DFT results

- orthorhombic Al₉Ba₂Ir₉ (Amm2): r²SCAN+rVV10 elongation of the equilibrium morphology 1, equilibrium crystal shape (ECS) flatness 1.43, area fraction of the dominant facet family in the Wulff shape 33 %, weighted surface energy γ̄ (Wulff shape) 1.80 J m⁻², E_f of a 5 nm nanoparticle -0.578 eV/atom, Wulff shape sphericity Ψ 0.92
- tetragonal Ba₉F₂Hf₆O₂₃Sc₂ (I4/mmm): r2SCAN meta-GGA elongation of the equilibrium morphology 1, equilibrium crystal shape (ECS) flatness 1.45, weighted surface energy γ̄ (Wulff shape) 0.96 J m⁻², E_f of a 5 nm nanoparticle -3.502 eV/atom